Calculated properties

non-crystalline In-Ga oxide of metal composition In:Ga = 2:1, In atom (bonded to 6 O at 2.12 to 2.36 Å) (the higher in coupling of 2 such), quenched, defect-free, sample ID 3 | LAK on r2SCAN geometries (remark: such values missed their lab check, which had only other elements; a learned potential made the glass) | C_Q(¹¹⁵In) 179 MHz
non-crystalline In-Ga oxide of metal composition In:Ga = 1:5, In atom (bonded to 6 O; 3.70 Å from the defect) at an O vacancy holding one H (charge +1; as H on metal; the missing O was bonded to 1 In and 2 Ga; nearest metals Ga at 1.9 Å, Ga at 2.1 Å, In at 2.2 Å, Ga at 3.6 Å and Ga at 3.6 Å) | HSE06 on r2SCAN geometries (remark: such values missed their lab check, which had only other elements; a learned potential made the glass) | C_Q(¹¹⁵In) 245 MHz
amorphous 3:2:1 indium-gallium-zinc oxide, In atom (bonded to 5 O; 3.45 Å from the defect) at an O vacancy (charge +2; the missing O was bonded to 1 In and 2 Ga; nearest metals In at 2.3 Å, Ga at 2.3 Å, Ga at 2.4 Å, In at 2.9 Å and In at 3.4 Å) | HSE06 on r2SCAN geometries (remark: such values missed their lab check, which had only other elements; a learned potential made the glass; includes a lasting rearrangement of the glass) | C_Q(¹¹⁵In) 232 MHz
amorphous 2:1:2 indium-gallium-zinc oxide, In atom (bonded to 5 O at 2.03 to 2.53 Å), quenched, defect-free, sample ID 7 | r2SCAN with semicore states (remark: such values missed their lab check, which had only other elements; a learned potential made the glass) | C_Q(¹¹⁵In) -209 MHz